crystal  space group  method  result
TiCu5Zn4  P4/mmm  r²SCAN  average Ti Bader charge 1.21 e; average Cu Bader charge -0.37 e; average Zn Bader charge 0.16 e
Ba$_2$Ga$_4$AlGe$_3$  P$\bar{4}$m2, No. 115  r²SCAN  average Ba Bader charge 1.25 e; average Ga Bader charge -0.28 e; average Al Bader charge 0.61 e; average Ge Bader charge -0.66 e